Calculated properties

According to PET-OMat-S (machine-learned potential), GaAl<sub>3</sub>Sb<sub>4</sub> in #160 (-1.5% biaxial strain in the (0001) plane) has an energy difference ΔE with respect to the unstrained lattice of 4.746 meV per atom and an average in-plane stress (tensile positive) of -1.720 GPa.
At the PET-OMat-S (machine-learned potential) level, Fe<sub>2</sub>PtNi<sub>9</sub> in #65 (+1.6% uniaxial strain along [100], other dimensions held) shows an energy difference ΔE with respect to the unstrained lattice of 2.900 meV per atom and a uniaxial tensile stress (negative in compression) of 4.953 GPa.